Task: estimate the DFT (r2SCAN) result for Nb4CTe5 (No. 12).
Answer: electrons per atom (filled shells, Te 5p) 4.2 and band centre from the Fermi level (filled shells, Te 5p) -3.25 eV

Task: estimate the DFT (r2SCAN) result for Nb2V5Mo5 (No. 12).
Answer: computed band gap 0.0 eV

Task: estimate the r²SCAN+rVV10 result for Sn4Bi2Sb (No. 166).
Answer: computed band gap 0.0 eV

Task: estimate the DFT (r2SCAN) result for Pd2PtZn2 (No. 65).
Answer: mean Bader basin volume (Pd) 17.4 Å³, mean Bader basin volume (Pt) 18.1 Å³ and mean Bader basin volume (Zn) 10.2 Å³

Q: What does r²SCAN+U give for Na2ScCrF8 (No. 65)?
A: The energy above hull is 41 meV/atom and the density is 3.12 g/cm³.

Q: What does DFT (r2SCAN) give for Sr2Ag4InAl3 (P-4m2)?
A: The resistivity times mean free path along worst axis is 26.4 ×10⁻¹⁶ Ω m².

Q: What does DFT (r2SCAN) give for Co2Pd2AsP (P4mm)?
A: The unscreened plasma energy of free electrons is 2.53 eV, the least unscreened plasma energy over polarisations is 2.44 eV, the lowest plasmon is 18.55 eV, the sunlight absorbed by an opaque piece is 48 %, the daylight through a 10 nm film is 27 % and the width of hyperbolic range is 0.00 eV.

Task: estimate the r²SCAN+U shifted to the HSE06 gap result for Rb3UF7 (No. 8).
Answer: onset of direct absorption at 1 per μm 6.62 eV, computed onset above band gap 3.02 eV, onset of direct absorption at 10 per μm 7.64 eV, direct absorption at 589 nm 0.00 per μm and efficiency of an ideal solar cell 0.5 μm thick by direct absorption 0.0 %

Q: What does r²SCAN+rVV10 give for Rb3NdY2S6 (No. 12)?
A: The electron density of states mass is 1.4 m_e, the effective density of conduction states at 300 K is 4e+19 per cm³, the distance to the next conduction band is 0.38 eV, the hole mass is 0.92 m_e, the hole density of states mass is 1.8 m_e and the effective density of valence states at 300 K is 6.1e+19 per cm³.

Q: What does DFT (r2SCAN) give for ZrFe2BC (No. 63)?
A: The net moment is 0.0 μB per atom.

Task: estimate the r²SCAN+rVV10 result for C12H10CoN8 (No. 2).
Answer: electron mass (at 10° from [1−1−1]) 33 m_e

Task: estimate the DFT (r2SCAN) result for CrPd9Sn2 (No. 123) (remark: metallic, and in good metals electrons carry most of the heat).
Answer: bulk over shear modulus 3.13, longitudinal sound speed 4.63 km/s, transverse sound speed 2.19 km/s, mean sound speed 2.47 km/s, Debye temperature 294 K and minimum lattice thermal conductivity 0.80 W/(m K)